Simulation summary

Formula & Space group & Case & Method & Result & experimental value \\
\hline
LiBaFeF6 & P-31c & - & PBE+U & unit cell dimension a 5.344 Å; c lattice constant 11.15 Å & - \\
Co2ZnNb2O8 & C2/c & - & PBE+U & unit cell dimension a 9.032 Å; lattice parameter b 8.481 Å; c lattice constant 9.723 Å; interaxial angle β in the conventional cell 115.9 degrees & - \\
Sn2S2SeTe & P3m1 & - & PBE+D3(BJ) & unit cell dimension a 3.800 Å; c lattice constant 12.04 Å; mass density 5.604 g cm⁻³; average distance from each atom to its closest neighbor 2.692 Å; shortest S–neighbor distance in the first coordination shell 2.622 Å; longest S–X distance (X = first-shell neighbor) 2.624 Å & - \\
ordered W$_{0.75}$Mo$_{0.25}$Ge$_{0.75}$Si$_{1.25}$ & Cm, #8 & -0.8% strain applied along the [001] axis & DFT (PBE) & unit cell dimension a 8.033 Å; lattice parameter b 4.630 Å; c lattice constant 9.189 Å; mass density 9.774 g cm⁻³; average distance from each atom to its closest neighbor 2.616 Å; shortest W–neighbor distance in the first coordination shell 2.593 Å & - \\
ZrGe$_{2}$N$_{4}$ & R3m, #160 & - & DFT (PBEsol) & unit cell dimension a 6.029 Å; c lattice constant 15.08 Å; mass density 6.138 g cm⁻³; average distance from each atom to its closest neighbor 1.982 Å; shortest Ge–neighbor distance in the first coordination shell 1.886 Å; longest Ge–X distance (X = first-shell neighbor) 2.105 Å & - \\
ReSSe & P-3m1, #164 & +1% (0001) biaxial strain & PBE+D3(BJ) & unit cell dimension a 3.188 Å; c lattice constant 12.35 Å; mass density 9.085 g cm⁻³; average distance from each atom to its closest neighbor 2.434 Å; shortest Se–neighbor distance in the first coordination shell 2.580 Å; longest Se–X distance (X = first-shell neighbor) 2.580 Å & - \\
MoGa$_{4}$ & Immm, #71 & - & DFT (PBE) & unit cell dimension a 3.948 Å; lattice parameter b 6.001 Å; c lattice constant 7.501 Å; mass density 7.004 g cm⁻³; average distance from each atom to its closest neighbor 2.486 Å & - \\
Co$_{7}$NiSi$_{8}$ & R3, #146 & +0.75% (0001) biaxial strain & DFT (PBEsol) & unit cell dimension a 6.254 Å; c lattice constant 15.17 Å; mass density 6.747 g cm⁻³; average distance from each atom to its closest neighbor 2.310 Å; shortest Co–neighbor distance in the first coordination shell 2.301 Å; longest Co–X distance (X = first-shell neighbor) 2.747 Å & - \\
RuCo2NiSi8 & Cmmm & +1% biaxial strain in the (001) plane & DFT (PBEsol) & unit cell dimension a 7.688 Å; lattice parameter b 11.11 Å; c lattice constant 3.752 Å; mass density 5.205 g cm⁻³; average distance from each atom to its closest neighbor 2.324 Å; shortest Co–neighbor distance in the first coordination shell 2.298 Å & - \\
MgZn$_{2}$S$_{2}$Se & P3m1, #156 & - & DFT (PBEsol) & unit cell dimension a 3.920 Å; c lattice constant 9.642 Å; mass density 3.859 g cm⁻³; average distance from each atom to its closest neighbor 2.355 Å & - \\
NiAs-type MnSe & - & -0.5% strain applied along the [1-100] axis & DFT (PBE) & unit cell dimension a 3.775 Å; c lattice constant 6.180 Å; mass density 5.811 g cm⁻³; average distance from each atom to its closest neighbor 2.670 Å; shortest Se–neighbor distance in the first coordination shell 2.670 Å; longest Se–X distance (X = first-shell neighbor) 2.677 Å & unstrained MnSe (Fm-3m): density 5.55 g/cm³ (288 K); unstrained MnSe (NiAs type, P63/mmc): a = 3.87, c = 6.3 Å (powder, 4.2 K, neutron diffraction) \\
Cs$_{2}$In$_{2}$Br$_{3}$F$_{3}$ & R3m, #160 & +1.2% (0001) biaxial strain & DFT-LDA & unit cell dimension a 7.298 Å; c lattice constant 17.09 Å; mass density 5.005 g cm⁻³; average distance from each atom to its closest neighbor 2.530 Å; shortest In–neighbor distance in the first coordination shell 2.074 Å; longest In–X distance (X = first-shell neighbor) 2.605 Å & - \\
Pb$_{3}$HfZrTiO$_{9}$ & P3m1, #156 & +1% (0001) biaxial strain & r2SCAN meta-GGA & unit cell dimension a 5.825 Å; c lattice constant 7.109 Å; mass density 8.610 g cm⁻³; average distance from each atom to its closest neighbor 2.084 Å; shortest Ti–neighbor distance in the first coordination shell 1.915 Å; ε$_{zz}$ (z normal to the (0001) plane) -0.732 % & - \\
Sr2NbInO6 & Fm-3m & at 1.5 GPa & DFT (PBE) & unit cell dimension a 8.222 Å; mass density 5.723 g cm⁻³; average distance from each atom to its closest neighbor 2.179 Å; shortest O–neighbor distance in the first coordination shell 1.978 Å; longest O–X distance (X = first-shell neighbor) 2.133 Å; volumetric change -1.001 % & - \\
GdCo$_{2}$SnGe & I4mm, #107 & - & DFT (PBE) & unit cell dimension a 4.077 Å; c lattice constant 10.79 Å; mass density 8.639 g cm⁻³; average distance from each atom to its closest neighbor 2.522 Å & - \\
ordered In$_{0.8}$Ga$_{0.2}$Bi & R3m, #160 & - & DFT (PBE) & unit cell dimension a 4.792 Å; c lattice constant 58.69 Å; mass density 6.719 g cm⁻³; average distance from each atom to its closest neighbor 2.914 Å; shortest Bi–neighbor distance in the first coordination shell 2.803 Å; longest Bi–X distance (X = first-shell neighbor) 2.970 Å & - \\